DFT results

According to r²SCAN on r²SCAN+rVV10 geometries, a free-standing fluorite-type CeO2 (Fm-3m) nanosheet with (111) faces and 6 cation layers (bare 1×2 supercell of 102 Å² with 2 Gd substituting for Ce and 1 O vacancy, dopants in cation layer 2 from the surface) (remark: the same calculation in r2SCAN+rVV10 missed its lab check) has an energy of segregation from the middle of the film (negative if exothermic) of -0.146 eV per Gd.
At the one-shot HSE06 on r²SCAN+rVV10 orbitals and geometries level, a slab model of the antipolar orthorhombic Pbca HfO2 (001) surface (free-standing, 6 cation layers) (bare slab with 2 Gd replacing Hf in the second cation layer and 1 oxygen vacancy per 52 Å² in-plane cell, indices in the 10.0 × 5.2 × 5.0 Å basis) (remark: the same calculation in r2SCAN+rVV10 missed its lab check; includes a move of the O vacancy to the surface; includes a rearrangement of a face with the dopants in the middle) shows an energy of segregation from the middle of the film (negative if exothermic) of -0.402 eV per Gd.